DFT results

compound & symmetry & system & theory & remark & result \\
\hline
ordered Hg0.25Cd0.75Te & P-4m2 & H_i center & r²SCAN+rVV10 with HSE06 band edges & further charges may be stable & (+1/-1) level relative to the valence band maximum 1.09 eV; (+1/-1) level's depth below the conduction band minimum 0.02 eV \\
SiH & P-3m1 & (0001) surface, ending in H over Si & r²SCAN+rVV10 & - & surface energy 0.08 J/m² \\
(10-1)-oriented K3NdV2O8 surface & P2_1/m & KO3 termination above KV & DFT (r2SCAN) & 4f levels left out & occupied surface-state level above the bulk VBM 0.17 eV; tensile surface stress τ averaged over in-plane directions 0.7 N/m \\
α-quartz GeO2 & - & (Hf_Ge + P_Ge) complex & hybrid DFT (HSE06) & shallow levels aren't counted & highest stable charge state 1 e \\